When Hf2Nb3CN4 (Cm) is calculated with optB88-vdW (remark: doubtful: it includes the strain energy of another functional's geometry), the formation energy is -1.53 eV atom⁻¹.
When Ge2BiSbS5 (R3m) is calculated with r2SCAN (remark: doubtful: it includes the strain energy of another functional's geometry), the formation energy is -0.21 eV atom⁻¹.
We ran PBE+U on NaMnNiF₆ (No. 15) and found that its formation energy is -2.66 eV atom⁻¹.
We ran PBEsol on SrCaZrMnO₆ (No. 47) and found that its formation energy is -2.82 eV atom⁻¹.